Computed values

- NaCl-type DySe: DFT-r2SCAN formation enthalpy -2.02 eV atom⁻¹
- Mg2BaLi2Si2 (R-3m): rev-vdW-DF2 formation enthalpy -0.34 eV atom⁻¹
- MoK2O4 (C2/m): r²SCAN+rVV10 formation enthalpy -2.30 eV atom⁻¹; vs measured: formation enthalpy -1498.7 kJ/mol (298 K)
- Cr2GaC (P63/mmc): DFT-r2SCAN formation enthalpy -0.10 eV atom⁻¹
- Y6Ca2RaO12 (P-6): DFT-r2SCAN formation enthalpy -3.59 eV atom⁻¹
- Ba2Cr2Ti4O13 (C2/m): r²SCAN+U formation enthalpy -3.15 eV atom⁻¹
- GeSe2 (P-3m1): HSE06+D3 formation enthalpy -0.19 eV atom⁻¹; vs measured: GeSe2 (phase not stated): formation enthalpy -93.2 kJ/mol (single crystal, 298.15 K, mean of two discrepant calorimetric methods, uncertainty 12 kJ/mol, fluorine combustion)
- LaTeCl (P4/nmm): DFT-r2SCAN formation enthalpy -2.31 eV atom⁻¹
- Hg3BeTe4 (P-43m): r²SCAN+rVV10 formation enthalpy -0.21 eV atom⁻¹
- Y4O4S3 (Amm2): r²SCAN+rVV10 formation enthalpy -3.22 eV atom⁻¹
- RbNaSnTe5 (I4/mcm): r²SCAN+rVV10 formation enthalpy -0.60 eV atom⁻¹
- Ga2Ca2O5 (Ima2): DFT-r2SCAN formation enthalpy -2.63 eV atom⁻¹